Calculated properties

wurtzite-derived Zn3WN4, oxygen substituting for nitrogen, Wyckoff position 2a (0, 0.83, 0.15) / r2SCAN with HSE06 band edges / 0–0 transition energy for hole capture starting from charge state 0 3.10 eV / reorganization energy for hole capture by the q = 0 defect 0.51 eV / average phonon energy for hole capture in charge state 0 82 meV / Huang–Rhys factor (lower bound) for hole capture in the 0 charge state 6.2 / classical NMP hole-capture barrier (initial charge state 0) 3.28 eV / Eem (radiative h⁺ capture, initial charge 0) 2.59 eV
monoclinic Ca4Si2O7F2 (space group P21/c, monoclinic), lanthanum substituting for calcium, Wyckoff site 4e at 0.03, 0.08, 0.32, growth conditions giving the lowest defect formation energy / r2SCAN with HSE06 band edges (remark: further charges may be stable) / formation energy (EF = Eg/2) -0.92 eV